compound; system; theory; remark; QCC C_Q for In-115 [MHz]; electric-field-gradient (EFG) asymmetry η
amorphous InGaZnO4 (cooled at 270 K/ps); "In atom (bonded to 5 O; to 6 O without the defect; 2.41 Å from the defect) at an O vacancy holding one H (charge +1; as H on metal; the missing O was bonded to 1 In and 3 Zn; nearest metals Zn at 1.9 Å, Zn at 1.9 Å, Zn at 2.3 Å, In at 2.4 Å and Ga at 3.6 Å)"; DFT (r2SCAN); "such values missed their lab check, which had only other elements; a learned potential made the glass"; 296; 0.32